* SnGe$_2$O$_6$ [C2/c], Ga$_{Sn}$, 1 in 4: r²SCAN+rVV10 (remark: doubtful: it includes the strain energy of another functional's geometry) ΔE$_{sub}$ 1.96 eV
* HAlO2 [Pa-3], N substituting for O, 1 in 16: PBE+D3 (remark: doubtful: it includes the strain energy of another functional's geometry) ΔE$_{sub}$ 5.17 eV
* SnSi$_2$ [Cm], Ga$_{Sn}$ (site 3 of 4), 1 in 12: r2SCAN ΔE$_{sub}$ -0.24 eV
* ilmenite SnMgO$_3$, Ga$_{Mg}$, 1 in 8: PET-OMat-S+D3(BJ) (machine-learned potential) ΔE$_{sub}$ 2.67 eV
* Ti$_2$ZrN$_3$ [P$\bar{3}$m1], Nb$_{Ti}$, 1 in 8: vdW-DF-cx (remark: doubtful: it includes the strain energy of another functional's geometry) ΔE$_{sub}$ 1.42 eV
* TeS3 [Im-3m], I substituting for Te, 1 in 8: PET-OMAD-S (machine-learned potential) ΔE$_{sub}$ 0.67 eV
* Cd$_3$Mg$_2$Te$_5$ [Cm], Ga$_{Cd}$ (site 2 of 3), 1 in 9: PBEsol ΔE$_{sub}$ 0.95 eV
* ZnHg$_2$Te$_3$ [C2], Cd$_{Hg}$, 1 in 8: PBEsol (remark: doubtful: it includes the strain energy of another functional's geometry) ΔE$_{sub}$ -0.43 eV
* kyanite (Al$_2$SiO$_5$), Ge$_{Al}$ (site 3 of 4), 1 in 8: r2SCAN ΔE$_{sub}$ 6.82 eV
* 15R-SiC [R3m], P substituting for C (site 1 of 5), 1 in 20: r2SCAN (remark: doubtful: it includes the strain energy of another functional's geometry) ΔE$_{sub}$ 2.96 eV
* In$_2$PAs [C222], Si$_{As}$, under +1% of biaxial strain in the (110) plane ({100} on the underlying cubic axes), 1 in 8: r2SCAN (remark: doubtful: it includes the strain energy of another functional's geometry) ΔE$_{sub}$ 1.78 eV
* Pt3S2Se4 [P-3m1], Al substituting for Pt (next to 6 Se), 1 in 12: PBE+D3(BJ) ΔE$_{sub}$ -1.14 eV
* cubic In$_2$O$_3$, Cd$_{In}$ (site 2 of 2), 1 in 16: PBEsol ΔE$_{sub}$ 3.04 eV
* Ga$_2$NP [R3m], C$_{N}$, 1 in 7: MACE-MPA-0 (machine-learned potential) ΔE$_{sub}$ 1.41 eV
* 1T-ZrTe$_2$ [P$\bar{3}$m1], Sb$_{Te}$, 1 in 18: r²SCAN+D3(BJ) ΔE$_{sub}$ 1.43 eV
* CaCuO2 [P4/mmm], Sr substituting for Ca, 1 in 8: SCAN (remark: doubtful: it includes the strain energy of another functional's geometry) ΔE$_{sub}$ 0.40 eV